Task: estimate the r2SCAN+rVV10 result for GaBi (Fmmm).
Answer: interband contribution to ε_2 at 3 eV 11 and interband contribution to ε_2 at 5 eV 2.9